Within optB86b-vdW on r2SCAN geometries, Na dissolved in Al3 Sc1 [Pm$\bar{3}$m] (rich limits set by the pure elements or spontaneous vacancies, ignoring other compounds) (remark: the same calculation in r2SCAN missed its lab check) is found to have an equilibrium activation energy for diffusion by the Al vacancy mechanism, relative to its most stable site (Al-rich limit) of 3.49 eV and an activation energy for Al-vacancy-mediated diffusion at equilibrium under Sc-rich conditions, referenced to the most stable site of 1.77 eV.
Within RPBE on r2SCAN geometries, dissolved Ga in TiAl3 [I4/mmm] (rich limits set by the pure elements or spontaneous vacancies, ignoring other compounds) (remark: the same calculation in r2SCAN missed its lab check; this route is in doubt) is found to have an activation energy for Al-vacancy-mediated diffusion at equilibrium under Ti-rich conditions, referenced to the most stable site of 2.60 eV and an equilibrium activation energy for diffusion by the Al vacancy mechanism, relative to its most stable site (Al-rich limit) of 3.12 eV.
Pd dissolved in Al1 Ru1 [Pm$\bar{3}$m] (rich limits set by the pure elements or spontaneous vacancies, ignoring other compounds) was studied in r2SCAN meta-GGA (remark: this method missed its lab check; this route is in doubt), where its activation energy for Al-vacancy-mediated diffusion at equilibrium under Ru-rich conditions, referenced to the most stable site equals 7.13 eV and its equilibrium activation energy for diffusion by the Al vacancy mechanism, relative to its most stable site (Al-rich limit) equals 11.40 eV.
Within PBEsol on r2SCAN geometries, In dissolved in Al2 Cu1 [I4/mcm] (rich limits set by the pure elements or spontaneous vacancies, ignoring other compounds) (remark: the same calculation in r2SCAN missed its lab check) is found to have an activation energy for Al-vacancy-mediated diffusion at equilibrium under Cu-rich conditions, referenced to the most stable site of 1.75 eV and an equilibrium activation energy for diffusion by the Al vacancy mechanism, relative to its most stable site (Al-rich limit) of 2.01 eV.
Cu dissolved in Al1 Ni1 [Pm$\bar{3}$m] (rich limits set by the pure elements or spontaneous vacancies, ignoring other compounds) was studied in PBEsol on r2SCAN geometries (remark: the same calculation in r2SCAN missed its lab check), where its activation energy for Al-vacancy-mediated diffusion at equilibrium under Ni-rich conditions, referenced to the most stable site equals 3.26 eV and its equilibrium activation energy for diffusion by the Al vacancy mechanism, relative to its most stable site (Al-rich limit) equals 5.64 eV.